DFT results

Calculations on ordered CsI0.5Br0.5 in Fm-3m (+1.6% biaxial strain parallel to (001), zero out-of-plane strain) with DFT-PBEsol yield a lowest optical phonon at the zone centre (negative if imaginary) of 48.26 cm⁻¹ and a mean electronic relative permittivity of 3.245.
Calculations on Pb3ZrTi2O9 in Pm with WC (remark: doubtful: it includes the strain energy of another functional's geometry) yield a formation energy of -2.41 eV per atom.